Simulation summary

[OFR2] Mo₆SnSe₈ Chevrel phase: density of states N(E) averaged over approximately EF ± 0.4 eV = 0.456 states/eV per atom
[HSE06+D3] Hf₃TiS₄Se₄ (Pm): calculated min. direct gap = 1.121 eV
[r²SCAN] Y₅Rh₂Au (Fmmm), neutral rhodium-site vacancy, 32-site supercell: density of states N(E) averaged over approximately EF ± 0.4 eV = 0.888 states/eV per atom
[HISS] K₂PdS₂ (100) (Pbam), 13.6 Å slab: calculated electronic band gap = 2.01 eV
[r²SCAN+SOC] Ag2CdI4 (I-42m), (101) surface, 11.3 Å film (remark: doubtful: it includes the strain energy of another functional's geometry): surface formation energy = 0.10 J/m^2
[r²SCAN+SOC] RhPt₂Al₃ (P4/mmm): heat of formation = -1.01 eV/atom
[r²SCAN] Ti₃V₂CN₄ (I4mm), neutral titanium-site vacancy (site 3 of 3), 50-site supercell: density of states N(E) averaged over approximately EF ± 0.4 eV = 0.490 states/eV per atom
[r²SCAN] Zn3S2Se (P3m1), neutral S interstitial, 24-atom cell: calculated largest energy gap near the Fermi level = 1.687 eV, calculated gap between the highest occupied and lowest unoccupied levels = 1.687 eV